DFT results

intermetallic Ir4AgRh2 (Amm2) was studied in BEEF-vdW (remark: doubtful: it includes the strain energy of another functional's geometry), where its energy of mixing from Ir4Rh3 and Ir4Ag3 in the I4/mmm structure equals 110.6 meV/atom.

intermetallic Ir8Ag5Rh (Amm2) was studied in HSE06 (remark: doubtful: it includes the strain energy of another functional's geometry), where its energy of mixing from Ir4Rh3 and Ir4Ag3 in the I4/mmm structure equals 81.33 meV/atom.